Computed values

formula & system & method & remark & quadrupole coupling C_Q of ¹¹⁵In [MHz] \\
\hline
amorphous InGaZnO4 of low density (5.24 g/cm³) & In atom (bonded to 5 O; 3.12 Å from the defect) at interstitial H (charge -1; as a hydroxyl; nearest metals Ga at 2.5 Å, In at 2.6 Å, Zn at 2.8 Å, In at 3.0 Å and In at 3.1 Å) & LAK on r²SCAN geometries & such values missed their lab check, which had only other elements; a learned potential made the glass; metals trap two of the electrons, and in HSE06 such forms are almost never as stable as charge +1 & -109 \\